Formula	Functional	Remark	Thermochemical threshold energy at 0 K [eV]
dissociative ionization of gaseous BH(OH2) into B(OH2) + H⁺ + 2 e⁻ by electron impact	ωB97M-V//ωB97X-D3(BJ)	not checked against measurements; a structure keeps a stray imaginary mode; the neutral has a lower form	17.11
electron-induced heterolytic cleavage FeBr2 → FeBr⁺ + Br⁻ in the gas phase	ωB97M-V//ωB97X-D3(BJ)	not checked against measurements	8.60
the gas-phase dissociative electron attachment e⁻ + Zn(SMe)2 → Zn(SMe)⁻ + SMe	r2SCAN-D4//ωB97X-D3(BJ)	not checked against measurements	1.65
gas-phase ion-pair formation e⁻ + Y(vinyl)Cl2 → YCl2⁺ + C2H3⁻ + e⁻	r2SCAN-D4//ωB97X-D3(BJ)	not checked against measurements	9.40
gas-phase dissociative ionization e⁻ + SiF2(NHMe) → SiF(NHMe) + F⁺ + 2 e⁻	PBE0-D3(BJ)//ωB97X-D3(BJ)	not checked against measurements	21.93
reaction OsOCl4(g) + e⁻ → OsOCl3(g) + Cl⁻(g)	ωB97M-V//ωB97X-D3(BJ)	not checked against measurements	-1.36
gas-phase DEA reaction WF2Cl3 + e⁻ → WFCl3⁻ + F	B2GP-PLYP-D3(BJ)//ωB97X-D3(BJ)	not checked against measurements	2.44
the gas-phase dissociative ionization e⁻ + GaH3(C2H4) → GaH2(C2H4)⁺ + H + 2 e⁻	ωB97M-V//ωB97X-D3(BJ)	not checked against measurements	9.50